DFT results

formula  system  functional  remark  result
polar orthorhombic (Pca21) HfO2 with Mg on 6.25% of the cation sites and compensating vacancies on 3.12% of the O sites  (111)-oriented film, ε = +2% (biaxial), one Hf30Mg2O62 special quasirandom structure, monodomain, x1 along the long cell axis, x3 along P referenced to fluorite  DFT (LDA)  not checked against measurements  piezoelectric constant d33,f of a clamped film (along its normal) 4.52 pm/V
polar orthorhombic (Pca21) ZrO2 with Sr on 3.12% of the cation sites and compensating vacancies on 1.56% of the O sites  (001)-oriented film, ε = 0% (biaxial), one Zr31SrO63 special quasirandom structure, monodomain, x1 along the long cell axis, x3 along P referenced to fluorite  DFT-r2SCAN  not checked against measurements  piezoelectric constant d33,f of a clamped film (along its normal) -3.85 pm/V
wurtzite-type GaN with scandium substituted on 33.3% of the cation sites  film orientation (0001), +1% biaxial strain, single quasi-random Ga32Sc16N48 supercell, mono-domain  r2SCAN+rVV10  this method missed its lab check  piezoelectric constant d33,f of a clamped film (along its normal) 10.03 pm/V
polar orthorhombic (Pca21) Hf0.5Zr0.5O2 with Mg on 3.12% of the cation sites and compensating vacancies on 1.56% of the O sites  (001)-oriented film, ε = +1% (biaxial), one Zr16Hf15MgO63 special quasirandom structure, monodomain, x1 along the long cell axis, x3 along P referenced to fluorite  DFT-PBEsol  not checked against measurements  piezoelectric constant d33,f of a clamped film (along its normal) -4.47 pm/V
polar orthorhombic (Pca21) ZrO2 with Ti on 6.25% of the cation sites  (111) film at -1% biaxial strain, one quasi-random Zr30Ti2O64 cell, single domain, axis 1 the long one and 3 along the polarization as counted from fluorite  DFT-PBEsol  not checked against measurements  piezoelectric constant d33,f of a clamped film (along its normal) -2.22 pm/V
wurtzite Al0.67Sc0.33N with B on 8.33% of the cation sites  (0001) film at +1% biaxial strain, one quasi-random Al28Sc16B4N48 cell, single domain  DFT (LDA)  the same calculation in r2SCAN+rVV10 missed its lab check  piezoelectric constant d33,f of a clamped film (along its normal) 19.48 pm/V
wurtzite AlN co-doped with Ca (16.7% of cation sites) and Zr (16.7% of cation sites)  film orientation (0001), +1% biaxial strain, single quasi-random Al32Ca8Zr8N48 supercell, mono-domain  DFT-r2SCAN  the same calculation in r2SCAN+rVV10 missed its lab check  piezoelectric constant d33,f of a clamped film (along its normal) 9.24 pm/V
polar orthorhombic (Pca21) ZrO2 with La on 6.25% of the cation sites and compensating vacancies on 1.56% of the O sites  (001) film at -1% biaxial strain, one quasi-random Zr30La2O63 cell, single domain, axis 1 the long one and 3 along the polarization as counted from fluorite  DFT-r2SCAN  not checked against measurements  piezoelectric constant d33,f of a clamped film (along its normal) -3.29 pm/V
polar orthorhombic (Pca21) HfO2 with Gd on 6.25% of the cation sites and compensating vacancies on 1.56% of the O sites  (111)-oriented film, ε = +3% (biaxial), one Hf30Gd2O63 special quasirandom structure, monodomain, x1 along the long cell axis, x3 along P referenced to fluorite  DFT-r2SCAN  not checked against measurements; functionals disagree widely  piezoelectric constant d33,f of a clamped film (along its normal) 0.18 pm/V
HfO2 (Pca2₁)  coherently strained (101) film, -1% biaxial, single ferroelectric domain, 1-axis long, 3-axis parallel to the fluorite-referenced polarization  DFT (LDA)  not checked against measurements  piezoelectric constant d33,f of a clamped film (along its normal) -3.47 pm/V
wurtzite-structure GaN  monodomain (0001) layer at a biaxial strain of -1%  DFT (LDA)  not checked against measurements  piezoelectric constant d33,f of a clamped film (along its normal) 1.65 pm/V
wurtzite GaN with In on 16.7% of the cation sites  (0001) film at +3% biaxial strain, one quasi-random Ga40In8N48 cell, single domain  DFT-PBEsol  the same calculation in r2SCAN+rVV10 missed its lab check  piezoelectric constant d33,f of a clamped film (along its normal) 4.26 pm/V
wurtzite-type ZnO with magnesium substituted on 66.7% of the cation sites  film orientation (0001), -2% biaxial strain, single quasi-random Mg32Zn16O48 supercell, mono-domain  r2SCAN+rVV10  this method missed its lab check  piezoelectric constant d33,f of a clamped film (along its normal) 5.96 pm/V
N-doped Pca2₁ ZrO2 with N substituting on 3.12% of the anion sublattice and compensating O vacancies on 1.56% of O sites  (111) layer strained 0% along both in-plane axes, Zr32O61N2 cell, single ferroelectric domain, long axis labeled 1, polarized along axis 3 relative to the fluorite structure  DFT-PBEsol  not checked against measurements  piezoelectric constant d33,f of a clamped film (along its normal) -1.63 pm/V
polar orthorhombic (Pca21) ZrO2 with Ba on 3.12% of the cation sites and compensating vacancies on 1.56% of the O sites  (111)-oriented film, ε = -3% (biaxial), one Zr31BaO63 special quasirandom structure, monodomain, x1 along the long cell axis, x3 along P referenced to fluorite  DFT-PBEsol  not checked against measurements  piezoelectric constant d33,f of a clamped film (along its normal) -5.72 pm/V
wurtzite-type AlN with scandium substituted on 33.3% of the cation sites  film orientation (0001), 0% biaxial strain, single quasi-random Al32Sc16N48 supercell, mono-domain  r2SCAN+rVV10  not checked against measurements  piezoelectric constant d33,f of a clamped film (along its normal) 12.06 pm/V
polar orthorhombic (Pca21) HfO2 with Sr on 3.12% of the cation sites and compensating vacancies on 1.56% of the O sites  (001)-oriented film, ε = -2% (biaxial), one Hf31SrO63 special quasirandom structure, monodomain, x1 along the long cell axis, x3 along P referenced to fluorite  r2SCAN+rVV10  not checked against measurements  piezoelectric constant d33,f of a clamped film (along its normal) -2.14 pm/V
HfO2 in the polar orthorhombic Pca2_1 structure with Al replacing 12.5% and Ti replacing 6.25% of the cations, charge-balanced by vacancies on 3.12% of the O sites  mechanically free, single Hf26Al4Ti2O62 SQS, monodomain, long axis as 1, polarization as 3, sign of P taken from the fluorite reference  DFT-r2SCAN  not checked against measurements; the polar phase is strongly distorted  piezoelectric constant d33,f of a clamped film (along c) -5.84 pm/V
wurtzite-type AlN with gadolinium substituted on 16.7% of the cation sites  film orientation (0001), +2% biaxial strain, single quasi-random Al40Gd8N48 supercell, mono-domain  DFT (LDA)  the same calculation in r2SCAN+rVV10 missed its lab check  piezoelectric constant d33,f of a clamped film (along its normal) 8.62 pm/V
wurtzite GaN with Zn on 8.33% of the cation sites and Zr on 8.33% of the cation sites  (0001) film at -2% biaxial strain, one quasi-random Ga40Zn4Zr4N48 cell, single domain  DFT-r2SCAN  the same calculation in r2SCAN+rVV10 missed its lab check  piezoelectric constant d33,f of a clamped film (along its normal) 2.10 pm/V
wurtzite-type GaN with scandium substituted on 25% of the cation sites  film orientation (0001), +3% biaxial strain, single quasi-random Ga36Sc12N48 supercell, mono-domain  r2SCAN+rVV10  this method missed its lab check  piezoelectric constant d33,f of a clamped film (along its normal) 11.25 pm/V
polar orthorhombic (Pca21) Hf0.75Zr0.25O2 with La on 12.5% of the cation sites and compensating vacancies on 3.12% of the O sites  mechanically free, single Hf21Zr7La4O62 SQS, monodomain, long axis as 1, polarization as 3, sign of P taken from the fluorite reference  DFT-PBEsol  not checked against measurements; functionals disagree widely  piezoelectric constant d33,f of a clamped film (along c) -1.36 pm/V
wurtzite AlN co-doped with Mg (8.33% of cation sites) and Ti (8.33% of cation sites)  film orientation (0001), +1% biaxial strain, single quasi-random Al40Mg4Ti4N48 supercell, mono-domain  DFT (LDA)  the same calculation in r2SCAN+rVV10 missed its lab check  piezoelectric constant d33,f of a clamped film (along its normal) 8.68 pm/V
Al- and W-codoped o-ZrO2 (Pca2₁), Al at 6.25% and W at 3.12% of the cation sublattice  mechanically free, single Zr29Al2WO64 SQS, monodomain, long axis as 1, polarization as 3, sign of P taken from the fluorite reference  DFT-HSE06  not checked against measurements  piezoelectric constant d33,f of a clamped film (along c) -5.74 pm/V
wurtzite AlN co-doped with Mg (8.33% of cation sites) and Si (8.33% of cation sites)  film orientation (0001), -2% biaxial strain, single quasi-random Al40Mg4Si4N48 supercell, mono-domain  DFT-PBEsol  the same calculation in r2SCAN+rVV10 missed its lab check  piezoelectric constant d33,f of a clamped film (along its normal) 3.09 pm/V
wurtzite-type GaN with scandium substituted on 8.33% of the cation sites  film orientation (0001), +1% biaxial strain, single quasi-random Ga44Sc4N48 supercell, mono-domain  DFT-PBEsol  the same calculation in r2SCAN+rVV10 missed its lab check  piezoelectric constant d33,f of a clamped film (along its normal) 3.56 pm/V
polar orthorhombic (Pca21) Hf0.5Zr0.5O2 with Sr on 3.12% of the cation sites and compensating vacancies on 1.56% of the O sites  (001)-oriented film, ε = -3% (biaxial), one Zr16Hf15SrO63 special quasirandom structure, monodomain, x1 along the long cell axis, x3 along P referenced to fluorite  DFT-PBEsol  not checked against measurements; functionals disagree widely  piezoelectric constant d33,f of a clamped film (along its normal) -1.49 pm/V
wurtzite-type GaN with boron substituted on 16.7% of the cation sites  film orientation (0001), 0% biaxial strain, single quasi-random Ga40B8N48 supercell, mono-domain  DFT-r2SCAN  the same calculation in r2SCAN+rVV10 missed its lab check; functionals disagree widely  piezoelectric constant d33,f of a clamped film (along its normal) 0.07 pm/V
polar orthorhombic (Pca21) ZrO2 with Al on 6.25% of the cation sites and compensating vacancies on 1.56% of the O sites  (001)-oriented film, ε = -1% (biaxial), one Zr30Al2O63 special quasirandom structure, monodomain, x1 along the long cell axis, x3 along P referenced to fluorite  r2SCAN+rVV10  not checked against measurements  piezoelectric constant d33,f of a clamped film (along its normal) -5.09 pm/V
wurtzite AlN co-doped with Zn (16.7% of cation sites) and Zr (16.7% of cation sites)  film orientation (0001), -2% biaxial strain, single quasi-random Al32Zn8Zr8N48 supercell, mono-domain  DFT-r2SCAN  the same calculation in r2SCAN+rVV10 missed its lab check  piezoelectric constant d33,f of a clamped film (along its normal) 4.89 pm/V
polar orthorhombic (Pca21) Hf0.5Zr0.5O2 with Zn on 3.12% of the cation sites and compensating vacancies on 1.56% of the O sites  (111)-oriented film, ε = -2% (biaxial), one Zr16Hf15ZnO63 special quasirandom structure, monodomain, x1 along the long cell axis, x3 along P referenced to fluorite  DFT (LDA)  not checked against measurements  piezoelectric constant d33,f of a clamped film (along its normal) -3.15 pm/V
wurtzite Al0.75Sc0.25N with Hf on 6.25% of the cation sites and compensating vacancies on 2.08% of the cation sites  (0001) film at 0% biaxial strain, one quasi-random Al32Sc12Hf3N48 cell, single domain  DFT-PBEsol  the same calculation in r2SCAN+rVV10 missed its lab check  piezoelectric constant d33,f of a clamped film (along its normal) 15.24 pm/V